Computed values

Compound, Space group, Case, Theory, Result
GaAl3P3Sb, #8, pressure: 1 GPa, HSE, lowest optical phonon at the zone centre (negative if imaginary) 64.67 cm⁻¹
Mg2SiSe4, #227, pressure: 1.5 GPa, PET-OMAD-S (machine-learned potential), lowest optical phonon at the zone centre (negative if imaginary) 67.89 cm⁻¹
Cu2ZnSiS2Se2, #42, biaxially strained by -1% in the (001) plane, HSE, lowest optical phonon at the zone centre (negative if imaginary) 72.08 cm⁻¹
BaSrPtGa, #160, -, GGA-PBEsol, lowest optical phonon at the zone centre (negative if imaginary) 58.19 cm⁻¹; resistivity from phonons at 300 K (along c) 75.10 μΩ cm; electrons' mean free path at 300 K 3.679 nm